Computed values

supported molybdenum cluster of 2 atoms on uncovered CoSi$_2$(111) (Si-Co-Si trilayer-terminated), lowest form found, unreacted with the surface by r²SCAN+rVV10 (remark: this method missed its lab check; the flat form isn't level) → binding energy per atom against isolated adatoms (positive if bound) -1.10 eV, energy to detach one atom as an isolated adatom -2.20 eV, energy per atom relative to the bulk metal 1.08 eV, binding energy per atom against free atoms (positive if bound) 4.91 eV
a 4-atom Co cluster on bare cubic TaN(100), distorted, lowest form found, unreacted with the surface by RPBE (remark: the same calculation in r2SCAN+rVV10 missed its lab check; a soft, vacancy-free slab, unlike the real crystal; the flat form isn't level) → binding energy per atom against isolated adatoms (positive if bound) 0.60 eV, energy to detach one atom as an isolated adatom 0.96 eV, energy per atom relative to the bulk metal 1.25 eV, binding energy per atom against free atoms (positive if bound) 3.11 eV, energy to split into adsorbed clusters of 2 and 2 atoms 1.12 eV
6-atom Cu cluster on β-Si3N4(0001) with 6.0 Si-H and 6.0 NH per nm², lowest form found, unreacted with the surface by HSE06+D3(BJ)//r²SCAN+rVV10 (remark: the same calculation in r2SCAN+rVV10 missed its lab check; rests on an intact structure that is metastable against reacting with the surface) → binding energy per atom against isolated adatoms (positive if bound) 1.43 eV, binding energy per atom against free atoms (positive if bound) 2.03 eV, energy to split into adsorbed clusters of 4 and 2 atoms 1.61 eV
Au_3 supported on bare W$_2$N(001) with the tetragonal β-Mo$_2$N structure, lowest form found, unreacted with the surface by RPBE (remark: the same calculation in r2SCAN+rVV10 missed its lab check; the surface is metastable, as it has a lower form; the flat form isn't level) → binding energy per atom against isolated adatoms (positive if bound) -0.21 eV, energy to detach one atom as an isolated adatom 0.42 eV, energy per atom relative to the bulk metal -0.44 eV, binding energy per atom against free atoms (positive if bound) 2.90 eV